First-principles data

1. MgZr2Ti in P4/mmm: GGA-PBEsol elastic constant C33 95.09 GPa, elastic constant C44 53.12 GPa, Poisson's ratio (Hill average) 0.296, longitudinal speed of sound in a polycrystal 5.015 km/s, transverse speed of sound in a polycrystal 2.700 km/s, elastic Debye temperature 325.8 K